At the HSE06 ΔSCF on r2SCAN+rVV10 geometries level, a C atom (in C5H9N2, which has no bond to the surface; bonded to H and 2 N) of reacted 1,3-dimethylimidazol-2-ylidene (turned into C5H9N2 (with H from the slab, with no bond to the surface)) on α-cristobalite SiO$_{2}$(101) surface with 4.9 single silanol groups per nm² (surface concentration Γ = 0.61 nm⁻²) (remark: its lab check passed, but had no case like this; other products may be lower) shows a C 1s core ionization energy (relative to the vacuum level of the surface with no adsorbate, calibrated using one experimental peak) of 293.14 eV.